We ran r2SCAN on layered perovskite distrontium iridium tetroxide and found that its electrons per atom (filled shells, Ir 5d) is 6.7, its band centre from the Fermi level (filled shells, Ir 5d) is -3.70 eV, its electrons per atom (filled shells, O 2p) is 5.1 and its band centre from the Fermi level (filled shells, O 2p) is -3.87 eV.

We ran r2SCAN on Ti3Bi2 in R-3m and found that its electrons per atom (filled shells, Ti 3d) is 3.0, its band centre from the Fermi level (filled shells, Ti 3d) is -1.36 eV, its electrons per atom (filled shells, Bi 6s) is 1.7, its band centre from the Fermi level (filled shells, Bi 6s) is -11.41 eV, its electrons per atom (filled shells, Bi 6p) is 3.6 and its band centre from the Fermi level (filled shells, Bi 6p) is -3.18 eV.

When Ti₆InSb in Amm2 is calculated with r2SCAN, the electrons per atom (filled shells, Ti 3d) is 3.0, the band centre from the Fermi level (filled shells, Ti 3d) is -1.26 eV, the electrons per atom (filled shells, In 5s) is 1.2, the band centre from the Fermi level (filled shells, In 5s) is -6.41 eV, the electrons per atom (filled shells, In 5p) is 2.8 and the band centre from the Fermi level (filled shells, In 5p) is -2.42 eV.

We ran r²SCAN+rVV10 on C₂H₂AgClN₂S₂ in P2₁2₁2₁ and found that its electrons per atom (filled shells, H 1s) is 0.6, its band centre from the valence band top (filled shells, H 1s) is -8.32 eV, its electrons per atom (filled shells, S 3p) is 4.0, its band centre from the valence band top (filled shells, S 3p) is -3.59 eV, its electrons per atom (filled shells, Cl 3p) is 5.7 and its band centre from the valence band top (filled shells, Cl 3p) is -2.13 eV.